We ran DD-r2SCAN on the V_O-La_Hf associate in monoclinic HfO2 (on O bonded to 3 Hf at 2.08 Å on average, magnetization 1 μB per cell at charge +2 and 0 μB per cell at charge +1) and found that its offset ΔQ of the potential energy curve minima for charge states +2 and +1 is 3.60 amu^½ Å and its peak atomic displacement for the +2/+1 charge-state pair is 0.27 Å.